First-principles data

Formula; System; Functional; Remark; Adsorption energy for molecular (undissociated) adsorption, negative if favorable [eV]
non-crystalline HfO₂ with 6.7 surface OH groups per square nanometer; "(cyclopentadienyl)tris(dimethylamido)hafnium adsorbed on a full inhibitor layer of acetic acid (bound by AcOH + OH* → C2H3O2* + H2O; 6.7 per nm²), 1.19 nm² supercell"; ωB97M-V//r2SCAN+rVV10; "not checked against measurements; one patch of a glass that a learned potential made"; -1.10
pristine TiN(100); "MoOCl4 adsorbed on a full inhibitor layer of ethanol (bound by EtOH → C2H5O* + ½ H2; 6.7 per nm²), less one molecule per cell,, 1.78 nm² supercell"; r2SCAN+rVV10; not checked against measurements; -3.20
bare C54-TiSi2(001); "MoCl5 adsorbed on a full inhibitor layer of (dimethylamino)trimethylsilane (bound by SiMe3(NMe2) → SiC3H9* + C2H6N*; 1.3 per nm²), less one molecule per cell,, 1.57 nm² cell"; r2SCAN+rVV10; "not checked against measurements; the inhibitors move aside, over an unknown barrier; the slab has a lower form"; -7.63
bare (0001) face of ruthenium; (dimethylamino)trimethylsilane adsorbed, 1.01 nm² supercell; r2SCAN+rVV10; -; -1.45
bare (111) face of copper; butanoic acid adsorbed, 0.88 nm² supercell; RPBE//r2SCAN+rVV10; not checked against measurements; 0.27
methyl-terminated amorphous SiO₂ with residual OH (2.8 Si-CH₃ and 1.4 OH per nm²), a model of SiOCH; PCl3 adsorbed, 1.45 nm² supercell; rev-vdW-DF2//r2SCAN+rVV10; "not checked against measurements; one patch of a glass that a learned potential made; the slab may have a lower form"; -0.48
Si(100)-(2×1), with one H on each dimer atom; H2 adsorbed, 1.18 nm² cell; ωB97M-V//r2SCAN+rVV10; not checked against measurements; -0.08
bare WC(0001), ending in W; "bis(ethylcyclopentadienyl)ruthenium adsorbed on a full inhibitor layer of aniline (bound by aniline → C6H6N* + ½ H2; 3.4 per nm²), 0.88 nm² supercell"; optB88-vdW//r2SCAN+rVV10; "not checked against measurements; crowded by its periodic images"; -1.29
β-Si3N4(0001) with 6.0 OH and 6.0 NH per nm²; tetrakis(dimethylamido)hafnium adsorbed, 1.50 nm² cell; rev-vdW-DF2//r2SCAN+rVV10; "not checked against measurements; the slab has a lower form"; -0.86
non-crystalline TiO₂ with 4.1 surface OH groups per square nanometer; "bis(ethylcyclopentadienyl)ruthenium adsorbed on a full inhibitor layer of butanethiol (bound by BuSH + OH* → C4H9S* + H2O; 2.7 per nm²), 1.46 nm² supercell"; HSE06-D3(BJ)//r2SCAN+rVV10; "not checked against measurements; one patch of a glass that a learned potential made"; -0.93
non-crystalline Al₂O₃ with 7.2 surface OH groups per square nanometer; "bis(tert-butylimido)bis(dimethylamido)molybdenum adsorbed on a full inhibitor layer of acetylacetone (enol) (bound by Hacac + OH* → C5H7O2* + H2O; 3.6 per nm²), less one molecule per cell,, 1.11 nm² supercell"; HSE06-D3(BJ)//r2SCAN+rVV10; "not checked against measurements; crowded by its periodic images; one patch of a glass that a learned potential made; the slab has a lower form"; -1.10
bare (110) face of tungsten; "tetrakis(tert-butoxo)hafnium adsorbed on a full inhibitor layer of 3-hexyne (bound by hexyne → C6H9* + ½ H2; 3.4 per nm²), 1.48 nm² supercell"; rev-vdW-DF2//r2SCAN+rVV10; not checked against measurements; -0.72
Cu2O(100) with 5.6 bridging OH per nm² (a model of copper's native oxide), carrying the product of O-H* + RuO4 → O-RuO3(OH)*; H2 adsorbed, 1.43 nm² supercell; r2SCAN+rVV10; "not checked against measurements; the precursor's own reaction is doubtful"; -0.10
wurtzite CoO(0001) with 5.7 bridging OH per nm² (a model of cobalt's native oxide); "MoCl5 adsorbed on a full inhibitor layer of acetic acid (bound by AcOH + OH* → C2H3O2* + H2O; 5.7 per nm²), 1.40 nm² cell"; rev-vdW-DF2//r2SCAN+rVV10; "not checked against measurements; its electronic state is in doubt; the adsorbed precursor is ionized, so this holds only at about one per cell; this method nearly closes the oxide's gap"; -0.93
bare (111) face of platinum; MoOCl4 adsorbed, 1.07 nm² supercell; rev-vdW-DF2//r2SCAN+rVV10; "this method missed its lab check on desorption; its electronic state is in doubt"; -1.79
AlN(0001), with NH2 on three in four of the top Al atoms and NH3 on the rest; (1-ethyl-1,4-cyclohexadiene)(ethylbenzene)ruthenium adsorbed, 1.00 nm² cell; ωB97M-V//r2SCAN+rVV10; "not checked against measurements; crowded by its periodic images; the polar slab has an unscreened field"; -1.04
a-Si₂N₂O surface with 1.7 NH₂ nm⁻², 3.4 OH nm⁻² and 3.4 NH nm⁻²; MoOCl4 adsorbed, 1.18 nm² supercell; HSE06-D3(BJ)//r2SCAN+rVV10; "not checked against measurements; one patch of a glass that a learned potential made; the slab has a lower form"; -1.25
bare (110) face of molybdenum; FC6H4NH2 adsorbed, 1.12 nm² supercell; r2SCAN+rVV10; -; -3.29
amorphous Ta2O5 with 4.7 OH per nm²; "MoO2Cl2 adsorbed on a full inhibitor layer of acetic acid (bound by AcOH + OH* → C2H3O2* + H2O; 3.9 per nm²), 1.27 nm² cell"; ωB97M-V//r2SCAN+rVV10; "not checked against measurements; one patch of a glass that a learned potential made; the slab has a lower form"; -1.42
hydroxylated monoclinic ZrO2(-111), with 4.5 bridging OH per nm²; Hf(NO3)4 adsorbed, 1.33 nm² cell; r2SCAN+rVV10; "not checked against measurements; includes a rearrangement of the surface; the adsorbed molecule has a nearly broken bond"; -3.73